Simulation summary

Formula  Space group  Method  Result
rhombohedral CaNiPt3O8  R-3m  r2SCAN+U  mean phonon frequency (Ca) 193 cm-1; mean phonon frequency (Ni) 214 cm-1; mean phonon frequency (Pt) 203 cm-1; mean phonon frequency (O) 498 cm-1
monoclinic MnSc2CrO6  P21/c  r2SCAN+U  mean phonon frequency (Mn) 284 cm-1; mean phonon frequency (Sc) 272 cm-1; mean phonon frequency (Cr) 321 cm-1; mean phonon frequency (O) 448 cm-1
SrPd3O4  Pm-3n  r2SCAN  mean phonon frequency 315 cm-1; Debye temperature of the mean phonon frequency 603 K; widest phonon gap 61 cm-1; zero point energy 58.5 meV/atom; isochoric specific heat at 298 K 0.342 J/(g K)
orthorhombic ordered Mg0.5Zn0.5Se  Pnma  r2SCAN+rVV10  mean phonon frequency (Mg) 248 cm-1; mean phonon frequency (Zn) 140 cm-1; mean phonon frequency (Se) 140 cm-1
cubic Sr3LaP3  P213  r2SCAN+rVV10  mean phonon frequency (Sr) 116 cm-1; mean phonon frequency (La) 100 cm-1; mean phonon frequency (P) 208 cm-1
CrTiO3  P1  r2SCAN+U  mean phonon frequency (Cr) 310 cm-1; mean phonon frequency (Ti) 289 cm-1; mean phonon frequency (O) 460 cm-1
tetragonal Al2TeS4  I4/m  r2SCAN  mean phonon frequency (Al) 321 cm-1; mean phonon frequency (Te) 92 cm-1; mean phonon frequency (S) 249 cm-1
monoclinic CuOsCl6  C2/m  r2SCAN+rVV10  mean phonon frequency 186 cm-1; Debye temperature of the mean phonon frequency 357 K; widest phonon gap 35 cm-1; zero point energy 34.7 meV/atom; isochoric specific heat at 298 K 0.394 J/(g K)
triclinic Pd(AsF6)2  P-1  r2SCAN+rVV10  mean phonon frequency (Pd) 184 cm-1; mean phonon frequency (As) 337 cm-1; mean phonon frequency (F) 359 cm-1
monoclinic KFeS2  C2/c  r2SCAN  mean phonon frequency (K) 92 cm-1; mean phonon frequency (Fe) 217 cm-1; mean phonon frequency (S) 222 cm-1
triclinic La4Cu6MnS10  P-1  r2SCAN  mean phonon frequency (La) 108 cm-1; mean phonon frequency (Cu) 113 cm-1; mean phonon frequency (Mn) 110 cm-1; mean phonon frequency (S) 233 cm-1
tetragonal CuMg30AlO32  P4/mmm  r2SCAN  mean phonon frequency (Cu) 115 cm-1; mean phonon frequency (Mg) 351 cm-1; mean phonon frequency (Al) 399 cm-1; mean phonon frequency (O) 449 cm-1
monoclinic KBPO4F  Cc  r2SCAN  mean phonon frequency (K) 120 cm-1; mean phonon frequency (B) 864 cm-1; mean phonon frequency (P) 652 cm-1; mean phonon frequency (O) 562 cm-1; mean phonon frequency (F) 354 cm-1
rhombohedral CsZr2(AsO4)3  R-3c  r2SCAN  mean phonon frequency (Cs) 57 cm-1; mean phonon frequency (Zr) 231 cm-1; mean phonon frequency (As) 343 cm-1; mean phonon frequency (O) 445 cm-1
tetragonal NaAgO  I4/mmm  r2SCAN  mean phonon frequency (Na) 206 cm-1; mean phonon frequency (Ag) 112 cm-1; mean phonon frequency (O) 394 cm-1
LaVGe3  P63/mmc  r2SCAN  mean phonon frequency 165 cm-1; Debye temperature of the mean phonon frequency 316 K; widest phonon gap 0 cm-1; zero point energy 30.6 meV/atom; isochoric specific heat at 298 K 0.288 J/(g K)
MgZn4O5  P3m1  r2SCAN  mean phonon frequency (Mg) 362 cm-1; mean phonon frequency (Zn) 185 cm-1; mean phonon frequency (O) 451 cm-1
monoclinic K3NpO4(OH)2·2H2O  P21/c  r2SCAN  mean phonon frequency (K) 126 cm-1; mean phonon frequency (Np) 160 cm-1; mean phonon frequency (O) 364 cm-1; mean phonon frequency (H) 1683 cm-1
orthorhombic Na2AgAs  Cmcm  r2SCAN  mean phonon frequency (Na) 137 cm-1; mean phonon frequency (Ag) 101 cm-1; mean phonon frequency (As) 133 cm-1
tetragonal Nb3Au2  I4/mmm  r2SCAN  mean phonon frequency (Nb) 172 cm-1; mean phonon frequency (Au) 98 cm-1
GdBiO3  R-3  r2SCAN  mean phonon frequency (Gd) 135 cm-1; mean phonon frequency (Bi) 106 cm-1; mean phonon frequency (O) 346 cm-1
triclinic C2H12FeN10O6  P-1  r2SCAN+rVV10  mean phonon frequency (Fe) 213 cm-1; mean phonon frequency (C) 942 cm-1; mean phonon frequency (O) 416 cm-1; mean phonon frequency (N) 708 cm-1; mean phonon frequency (H) 1671 cm-1
tetragonal Cu2ZnSnS4  P-42c  r2SCAN  mean phonon frequency (Cu) 114 cm-1; mean phonon frequency (Zn) 144 cm-1; mean phonon frequency (Sn) 141 cm-1; mean phonon frequency (S) 267 cm-1
rhombohedral Y2AgF7  R-3m  r2SCAN  mean phonon frequency (Ag) 79 cm-1; mean phonon frequency (Y) 192 cm-1; mean phonon frequency (F) 268 cm-1